Crystal  Symmetry  System  Theory  Remark  Result
Cu3CoSe4  P-43m  -  PBEsol  -  E_form -0.12 eV per atom
Zr4PtSi  P4/mcc  -  r2SCAN  -  average DOS within approximately ±0.4 eV of the Fermi level 0.934 states/eV per atom
AlRh₆V  #123  neutral aluminum antisite on the vanadium site, 32-atom cell  PBEsol  -  average DOS within approximately ±0.4 eV of the Fermi level 0.863 states/eV per atom
Nb₂Ba₂O₇  #36  zirconium incorporated on the niobium sublattice (6-fold site), 1 in 8  PET-OMat-S (machine-learned potential)  -  substitution energy -0.61 eV
OsCrTlO₆  #149  neutral chromium self-interstitial, 27-atom cell  optPBE-vdW  -  total magnetic moment per cell 8.916 μB; maximum atom-resolved spin moment 2.602 μB
ZnCu₅Au₄  -  (100) film, about 13 Å thick (on the ordered crystal's own axes), with Hg for the outermost Au  HSE06  doubtful  average DOS within approximately ±0.2 eV of the Fermi level 0.185 states/eV per atom
HgBeS₂  #160  -  HSE06  -  E_form -0.56 eV per atom
GaCuHfSc  #216  (1 1 0) facet, 6.9 Å film  r2SCAN  -  spin polarization near EF 24.23 %
Sn₃Pd₂Mg₈  #65  (1 0 0) facet, 13.0 Å film  r2SCAN  doubtful  average DOS within approximately ±0.2 eV of the Fermi level 0.316 states/eV per atom
CrCo5Al4  P4/mmm  (101) surface, 11.1 Å film  r2SCAN  -  average DOS within approximately ±0.2 eV of the Fermi level 0.494 states/eV per atom; spin polarization near EF 35.61 %; maximum atom-resolved spin moment 2.166 μB
Rh2Ni2AsP  P4mm  neutral As vacancy, 24-atom cell, from the pure elements  PBEsol  -  E_f 3.55 eV
SnAg₂  #189  lead incorporated on the silver sublattice (13-fold site), 1 in 18  PBEsol  -  substitution energy 0.54 eV
Zn₆RuCa₂  #164  (0001) facet, 5.8 Å film  r2SCAN  -  average DOS within approximately ±0.2 eV of the Fermi level 0.549 states/eV per atom
PtRuCaSi₂  #119  germanium incorporated on the silicon sublattice, 1 in 10  r2SCAN  -  average DOS within approximately ±0.4 eV of the Fermi level 0.319 states/eV per atom
CoHf₄P  #124  -  HSE06  doubtful: it includes the strain energy of another functional's geometry  E_form -0.54 eV per atom
Pb₃S₂I₂  #12  (1 1 0) facet, 12.3 Å film  r2SCAN+SOC  -  electron affinity 3.78 eV
TaP  #109  manganese incorporated on the tantalum sublattice, 25% Mn  PBEsol  doubtful: the cell isn't fully relaxed  total magnetic moment per cell 0.169 μB; maximum atom-resolved spin moment 0.252 μB
AlGaNSb  #9  -  MACE-MPA-0 (machine-learned potential)  -  volume 18.5 A^3/atom
Ba₂PI  #166  (112̄0) facet, 9.4 Å film  PBEsol  -  electron affinity 1.79 eV
Ni₃W  #194  (101̄0) facet, 8.7 Å film  r2SCAN  -  average DOS within approximately ±0.2 eV of the Fermi level 0.706 states/eV per atom
InSb₅Te₉  #156  -  LDA  doubtful: it includes the strain energy of another functional's geometry  E_form -0.12 eV per atom
Sc₆SiSe₃S₂  #12  (0 1 0) facet, 5.6 Å film  HSEsol  -  calculated E_gap 0.00 eV
ZnIrTaMg  #216  -  LDA  doubtful: it includes the strain energy of another functional's geometry  E_form -0.33 eV per atom
InSb3S6  Cmc21  sheet, 2 layers  rVV10  -  electron affinity 4.72 eV
Co₃V  #221  ruthenium incorporated on the vanadium sublattice, 1 in 8  rev-vdW-DF2  -  average DOS within approximately ±0.4 eV of the Fermi level 1.089 states/eV per atom
Sn₃Au₃Sr  #59  -  r2SCAN+SOC  -  average DOS within approximately ±0.4 eV of the Fermi level 0.328 states/eV per atom
GaAl₃Se₆  #8  -  PBEsol+D3(BJ)  doubtful: it includes the strain energy of another functional's geometry  excess enthalpy over a mechanical mixture of I41md Ga₂Se₃ and I41md Al₂Se₃ 1.369 meV per atom
Cd₆Zn₄SeSTe₈  #1  -  r2SCAN  -  effective mass of electrons 0.11 m_e
TaCsAs₂O₈  #12  -  SevenNet-l3i5 (machine-learned potential)  -  E_form -1.84 eV per atom
RuCoGaSi  F-43m  neutral Ru-on-Co antisite, 32-atom cell  HISS  -  average DOS within approximately ±0.4 eV of the Fermi level 0.140 states/eV per atom
Co₄Zr₃Ge₂Si₂  #71  -  MS-B86bl  -  average DOS within approximately ±0.4 eV of the Fermi level 0.629 states/eV per atom
WFeMn₂O₆  #146  neutral manganese antisite on the tungsten site, 40-atom cell  HISS  -  total magnetic moment per cell 21 μB; maximum atom-resolved spin moment 4.393 μB